Computed values

We ran r²SCAN+D3(BJ) on Rh1 Si1 Ti1 (P6_3/mmc, No. 194) and found that its density of states N(E) averaged over approximately EF ± 0.2 eV is 0.609 states/eV per atom.
When Hg1 Te5 Zn4 (R3m, No. 160) (+3% strain along the [1-100] axis, no transverse cell relaxation) is calculated with MACE-MPA-0 (machine-learned potential), the lowest optical-branch frequency at the BZ center (negative for an imaginary mode) is 23.57 cm-1.
When As1 La3 P1 Se1 (C2/c, No. 15) is calculated with hybrid DFT (HSE06), the E_f is -2.01 eV per atom.
When H6 K2 Sn1 (Fm-3m, No. 225) is calculated with hybrid DFT (HSE06), the computed band-gap energy is 2.23 eV.
We ran DFT (r2SCAN) on Al4 Ba1 Sr1 (Imm2, No. 44) and found that its density of states N(E) averaged over approximately EF ± 0.2 eV is 0.130 states/eV per atom, its Drude plasma energy ħω_p averaged over directions is 2.058 eV and its direction-averaged ρλ is 70.40 10⁻¹⁶ Ω m².
When RuRhCdSn (F-43m) is calculated with DFT (PBEsol), the bulk modulus is 186 GPa.
When Be1 Mg3 S2 Se1 Te1 (Cm, No. 8) (under uniaxial strain of +0.8% in the [010] direction) is calculated with DFT (r2SCAN), the maximum first-shell Te–neighbour separation r_max is 2.791 Å and the strain averaged over the two transverse directions is -0.259 %.
When Mg5OSe4 (I-4m2) is calculated with DFT (PBEsol), the bulk modulus is 56 GPa.
When Cd1 Hg4 Te5 (Imm2, No. 44) is calculated with DFT (PBEsol), the E_f is -0.19 eV per atom.
When Cl6 K2 La1 Rb1 (R3, No. 146) is calculated with MACE-MPA-0 (machine-learned potential), the bulk modulus is 12 GPa.
When tetragonal PtS (under uniaxial strain of +2% in the [100] direction) is calculated with DFT (PBEsol), the strain energy is 3.456 meV/atom and the uniaxial stress (+ tensile, − compressive) is 3.041 GPa.
When Ge1 Hf2 (I4/mcm, No. 140) is calculated with DFT (LDA), the density of states N(E) averaged over approximately EF ± 0.4 eV is 0.442 states/eV per atom.
We ran LC-ωPBE on Ge1 Si7 (Cm, No. 8) (-1.6% (001) biaxial strain) and found that its lowest optical-branch frequency at the BZ center (negative for an imaginary mode) is 105.1 cm-1.
When Se6 Sn2 Zr1 (R-3, No. 148) is calculated with DFT (LDA) (remark: without LO-TO splitting), the highest-frequency Γ mode without LO–TO splitting is 242 cm-1.
When Cu1 Ge2 P3 (Imm2, No. 44) is calculated with DFT (PBEsol), the bulk modulus is 88 GPa. Experimentally, Cu1 Ge2 P3 (E1, F-43m) has a bulk modulus of 86.7 GPa.
We ran DFT (PBEsol) on B3 Rb1 S5 (P1, No. 1) (at the lattice parameters of KB3S5) and found that its computed direct band gap is 2.454 eV.